Simulation summary

According to PET-OMAD-S (machine-learned potential), PdV [No. 51] has a lowest zone-centre optic mode frequency (negative when imaginary) of 102.5 1/cm.

At the r²SCAN level, GeSi10C [P3m1] shows a volume per atom of 18.7 Å³ per atom.

At the LDA level, Mg2SiO4 [P-3m1] (-2.4% uniaxial strain along [1-100]) shows a calculated band gap of 4.80 eV. When unstrained Mg2SiO4 (forsterite, Pnma) is measured, the band gap is 8.7 eV (300 K, normal-incidence specular reflectance).

At the HSE12 level, MgPd$_{2}$Pt$_{2}$ [No. 71] (lattice fixed to that of Pt$_{2}$Pd$_{2}$Zn) shows an average DOS within approximately ±0.2 eV of the Fermi level of 0.376 states/eV per atom.

At the SCAN0 level, BiLu$_{2}$SbO$_{6}$ [No. 146] (+1% biaxial strain parallel to (0001)) shows a calculated direct band gap of 5.291 eV.

According to LAK, WCo [P4/mmm] has a volume per atom of 13.2 Å³ per atom.

At the LDA (VWN) level, TiZrSn$_2$P$_2$ [P4mm, tetragonal] shows a calculated band gap of 0.00 eV.

According to LDA, YCu3Al2 [Cmmm] has an average DOS within approximately ±0.2 eV of the Fermi level of 0.391 states/eV per atom.

According to r²SCAN, BaAg2SiS4 [I222] has a volumetric mass density of 4.560 g/cc, an average nearest-neighbor distance ⟨d$_{NN}$⟩ of 2.369 angstrom, a lattice parameter a of 6.690 angstrom, a cell parameter along the b axis of 6.922 angstrom, a cell length c of 8.011 angstrom and an average distance from the S site to its 3 nearest neighbors of 2.471 angstrom.

According to HSE06, Cs2GeP2 [Ibam] (-2.4% biaxial strain in the (100) plane) has a volume per atom of 33.9 Å³ per atom.

At the r²SCAN level, AlY$_{2}$LaC [No. 123] shows a bulk modulus of 71 GPa.

According to LDA, B$_{2}$Ga$_{4}$As$_{3}$Sb$_{3}$ [No. 156] has a formation energy of 0.20 eV atom⁻¹.